Calculated properties

orthorhombic CoCrP [Pnma], (001) slab, 9.9 Å slab by PBEsol+DMFT -> max. long-lived d moment (PM state) 3.463 μ_B, largest instantaneous d-electron local moment 3.713 μ_B
tetragonal F6RaSr2 [I4/mmm], H_i^0, supercell of 36 atoms by GGA-PBEsol -> total spin magnetic moment of the cell 1 μ_B, max. atomic spin moment ms 0.807 μ_B